According to r2SCAN, the (10-1) surface plane of monoclinic ZnMn<sub>8</sub>Ti<sub>2</sub>Hf (Cm, #8) has a surface energy of 1.88 J/m^2.
At the r2SCAN level, FeScAl2N4 (Pc) shows a largest local moment of 3.55 μB, a μ<sub>0M</sub> of 0.00 T and a ferromagnetic stabilization energy relative to the lowest competing magnetic order of -54.2 meV per magnetic atom.
According to HSE06, CoAlO3 (R-3) has a calculated lowest direct bandgap of 4.50 eV.
According to PBEsol, cubic Cr<sub>3</sub>Ge (Pm-3n, #223) has an incompressibility of 253 GPa.
At the r2SCAN level, NaLiCuOF2 (P21/c) (remark: the magnetic order is undecided) shows a largest local moment of 0.61 μB, a μ<sub>0M</sub> of 0.06 T and a ferromagnetic stabilization energy relative to the lowest competing magnetic order of -76 meV per magnetic atom.
According to r2SCAN, Ir2MnSn (I4/mmm) has a largest local moment of 3.92 μB, a μ<sub>0M</sub> of 0.00 T, a magnitude of the spin polarisation P at the Fermi energy of 0.00 % and a ferromagnetic stabilization energy relative to the lowest competing magnetic order of -56 meV per magnetic atom.
According to r2SCAN, Ta3CoB4 (Pnma) has a formation energy per atom of -0.71 eV per atom.
According to r2SCAN, orthorhombic Al<sub>3</sub>SrB (Pmmm, #47) has a volume of 19.6 Å³/atom.
According to r2SCAN, Mg8VO9 (P-31m) has a volume of 9.3 Å³/atom.
According to r²SCAN+rVV10, Li2Mg3BiSbTe (P3m1) has a formation energy per atom of -0.69 eV per atom.
According to r2SCAN, Ti3OsIr (P4mm) (no spin) has a volume of 15.0 Å³/atom.
At the r²SCANh level, hexagonal W<sub>2</sub>Fe<sub>4</sub>MgBa<sub>5</sub>Rb<sub>2</sub>O<sub>19</sub> (P6<sub>3</sub>mc, #186) shows a calculated energy gap of 2.93 eV.
According to r2SCAN, cubic GaInV<sub>6</sub> (Pm-3, #200) has a shear modulus G of 61 GPa and a Young's modulus (Y) of 157 GPa.
At the r²SCAN+U level, monoclinic InPtFeO<sub>5</sub> (Cc, #9) shows a density of 8.00 g/cc and an E<sub>compound</sub> − E<sub>competing</sub> phases of 124 meV atom⁻¹.
At the r2SCAN level, the (10-14) surface of Ca2NF (R-3m) shows a surface energy of 0.71 J/m^2.
At the r2SCAN level, monoclinic Fe<sub>6</sub>Co<sub>4</sub>ZnGeO<sub>16</sub> (Cm, #8) shows a formation energy per atom of -1.52 eV per atom.
At the r²SCAN+rVV10 level, trigonal Cd<sub>6</sub>TeSe<sub>5</sub> (P3m1, #156) shows a formation energy per atom of -0.68 eV per atom.
At the r²SCAN+rVV10 level, orthorhombic Mg<sub>2</sub>SrSe<sub>4</sub> (Immm, #71) shows an incompressibility of 53 GPa.
At the r²SCAN+rVV10 level, rhombohedral In<sub>2</sub>Ge<sub>2</sub>Te<sub>5</sub> (R-3m, #166) shows a density of 5.84 g/cc, an E<sub>compound</sub> − E<sub>competing</sub> phases of 116 meV atom⁻¹, a cohesive energy of 3.04 eV per atom and a density of states at the Fermi level of 0.16 per eV per atom.
According to r²SCAN+U+rVV10, triclinic Ti<sub>2</sub>O<sub>9</sub>N<sub>2</sub> (P-1, #2) has a volume of 12.9 Å³/atom.
At the r2SCAN level, the (111) surface plane of cubic Ir<sub>3</sub>Fe (Pm-3m, #221) shows a vacuum work function of 5.22 eV.
According to PBEsol, rhombohedral Ni<sub>2</sub>FeAc (R-3m, #166) has a total magnetic moment per atom of 0.00 Bohr magnetons per atom.
At the PBEsol+DMFT at 600 K with J = 1.05 eV and a fixed double counting, paramagnetic level, cubic GaFe<sub>4</sub>S<sub>8</sub> (F-43m, #216) (j: 1.05, double counting: fixed, bands: pbesol, kelvin: 600) shows a DMFT-calculated electronic gap of the paramagnet of 0.0 eV, a correlation-induced mass enhancement calculated with DMFT of 1.50, a DMFT electronic specific heat coefficient per formula unit of 36.2 mJ/(mol K²), a largest screened local moment along one axis from paramagnetic DMFT of 0.44 μB and a largest unscreened (instantaneous) local moment along one axis within DMFT of 1.84 μB.
At the r2SCAN level, LiSc2Cr3O6(CO3)2 (R-3) shows a formation energy per atom of -2.49 eV per atom.
According to r2SCAN, tetragonal CuSrLiO<sub>2</sub> (I4/mmm, #139) has a total magnetic moment per atom of 0.00 Bohr magnetons per atom.
According to r2SCAN, triclinic PtCa<sub>2</sub>GeP<sub>4</sub> (P1, #1) has a density of 4.62 g/cc, an E<sub>compound</sub> − E<sub>competing</sub> phases of 72 meV atom⁻¹, a cohesive energy of 4.29 eV per atom and a density of states at the Fermi level of 0.02 per eV per atom.
At the r2SCAN level, tetragonal ThCu<sub>2</sub>O<sub>4</sub> (I4<sub>1</sub>/a, #88) shows a shear modulus G of 61 GPa and a Young's modulus (Y) of 163 GPa.
According to r2SCAN, orthorhombic MnV<sub>5</sub>Nb<sub>2</sub>SiB<sub>4</sub> (Imm2, #44) has a volume of 11.4 Å³/atom.
At the r2SCAN level, hexagonal VTiB<sub>4</sub> (P6/mmm, #191) shows a formation energy per atom of -0.94 eV per atom.
According to r²SCAN+rVV10, trigonal Bi<sub>3</sub>Co (P-3, #147) has a volume of 29.2 Å³/atom.
According to r²SCAN+rVV10, monoclinic In<sub>2</sub>Mg<sub>3</sub>Te<sub>6</sub> (C2, #5) has a shear modulus G of 14 GPa and a Young's modulus (Y) of 35 GPa.
According to r2SCAN, monoclinic PtHf<sub>4</sub>Si<sub>5</sub> (P2<sub>1</sub>/m, #11) has a formation energy per atom of -0.80 eV per atom.